| Formula | System | Method | Remark | Stable defect charge state q from VBM to CBM of Si [e] |
|---|---|---|---|---|
| interstitial O near the interface of HfO2/SiO2 on Si(110) | 4.0 Å into the amorphous HfO2 from interface 3, the second interface of SiO2 with HfO2, bonded to 2 Hf + 1 O at charge 0, bonded to 3 Hf at charge -2 | HSE06 | one site in one model; shallow levels aren't counted; the defect moves or rebonds away from this site; its depth differs with its charge | -2 |
| N dangling bond (backed by three Si) with added F near the interface of Si3N4 on Si(111) | d_int = 5.1 Å (in a-Si3N4, from interface #1) | r²SCAN | one site in one model; shallow levels aren't counted; a lower structure may be missing | 0.00 |
| interstitial H near the interface of SiO2 on Si(001) under 1.5% biaxial compression | 1.4 Å into the amorphous SiO2 from interface 1, bonded to 1 Si at charge +1, bonded to 1 O at charge -1 | HISS | one site in one model; shallow levels aren't counted | 1 |
| an O vacancy with added 2 F near the interface of Si4O5N2 on Si(001) | 1.5 Å into the amorphous Si4O5N2 from interface 1 | r²SCAN | one site in one model; shallow levels aren't counted | 0.00 |